Simulation summary

ZnMgSSe (P4/mmm) by PBE+D3(BJ) (remark: doubtful) -> density of states within about 0.2 eV of the Fermi level 0.085 states/eV per atom
NbCr<sub>3</sub>N<sub>4</sub> (P4/mmm) by GGA-PBE -> formation energy -0.54 eV per atom
ZnCaAsI (Pmm2) by WC (remark: without LO-TO splitting) -> highest zone-center phonon frequency 303 cm⁻¹
La2ScAlO6 (I4/m), +2% biaxial strain in the (001) plane by GGA-PBEsol -> calculated band gap 3.66 eV